## AgNbO(SeO3)2 (Cmcm), electrons
r2SCAN with spin–orbit coupling results
S at carrier concentration 1e+18 cm⁻³ and T = 300 K: -663 uV/K
S at carrier concentration 1e+19 cm⁻³ and T = 300 K: -464 uV/K
S at carrier concentration 1e+20 cm⁻³ and T = 300 K: -268 uV/K
S at carrier concentration 1e+21 cm⁻³ and T = 300 K: -90 uV/K

## Nb2Ru3Si2 (R3m)
DFT-r2SCAN results
maximum polar-mode LO frequency ωLO: 352 cm⁻¹

## PdPrP (No. 194)
DFT-r2SCAN results
ΔEf: -1.37 eV atom⁻¹

## Mo2CaO4 (No. 59)
r2SCAN+U results
maximum phonon wavenumber: 621 cm⁻¹
highest long-wavelength LO phonon frequency ωLO: 620 cm⁻¹
mean vibrational frequency: 342 cm⁻¹
equivalent Debye temperature for the first phonon frequency moment: 655 K
maximum phonon gap width Δω_max: 13 cm⁻¹
zero-point energy: 63.5 meV atom⁻¹

## CsPb(CO3)F (P-6m2)
DFT-r2SCAN results
maximum clamped-ion Pockels coefficient: 2.93 pm/V

## BiS2 (No. 4)
r2SCAN with spin–orbit coupling results
remark: The undoped crystal's own electrons and holes change the coefficient by 10 μV/K or more up to 10¹⁸ per cm³ at 600 K and up to 10¹⁹ at 900 K, and the second set's often at heavier doping and lower temperature too. Those values, of which some even have their sign reversed, hang on the gap, and on giving electrons and holes the same relaxation time. r2SCAN usually makes a gap too narrow. HSE06 gives these bands a gap of 0.96 eV
thermopower S (undoped, best-conducting direction, 600 K): -191 uV/K
thermopower S (undoped, best-conducting direction, 900 K): -265 uV/K
thermopower S at 600 K (undoped, direction of second-highest electrical conductivity): -295 uV/K
thermopower S at 900 K (undoped, direction of second-highest electrical conductivity): -161 uV/K
Seebeck coefficient α without doping (third most conductive axis, T = 600 K): 171 uV/K
Seebeck coefficient α without doping (third most conductive axis, T = 900 K): 105 uV/K

## Co2K3F7 (No. 5)
r2SCAN+U results
square root of the a-axis mean-square displacement of K at 298 K: 0.110 angstrom
rms displacement u_rms of K along [010] at T = 298 K: 0.128 angstrom
rms displacement of K along c at 298 K: 0.128 angstrom
square root of the a-axis mean-square displacement of Co at 298 K: 0.083 angstrom
rms displacement u_rms of Co along [010] at T = 298 K: 0.077 angstrom
rms displacement of Co along c at 298 K: 0.077 angstrom

## MgCo5P8O28 (No. 2)
r2SCAN+U results
spontaneous polarization Ps: 0.0 μC/cm²

## BaAu2GeSeS3 (P1)
r2SCAN+rVV10 and r2SCAN results
strongest IR peak position: 365 cm⁻¹
integrated molar absorption coefficient of the strongest IR band: 305 km/mol
total infrared intensity: 1399 km/mol
maximum polar-mode LO frequency ωLO: 382 cm⁻¹

## ZrNb3C4 (R-3m)
DFT-r2SCAN results
a-axis plasma energy: 5.7 eV
c-axis plasma frequency: 5.4 eV

## HfTiO4 (P1), at 300 K
DFT-r2SCAN results
a-axis κph within one 100 nm crystallite: 2.9 W/(m K)
phonon thermal conductivity in the b direction inside one 100 nm grain: 2.2 W/(m K)
lattice contribution to the thermal conductivity along c within one grain of size 100 nm: 2.8 W/(m K)

## RhSi2O(PO4)3 (P321)
DFT-r2SCAN results
constant-volume specific heat capacity at 298 K: 0.619 J/(g K)